DFT results

Formula & Theory & Remark & Grain boundary formation energy [J/m2] & GB excess volume per unit area [Å] \\
\hline
Σ99 (771)[1-10] symmetric tilt grain boundary in rock-salt MgO & DFT-r2SCAN & not checked against measurements; a lower structure may exist; may depend on the cell's size & 1.755 & 0.07 \\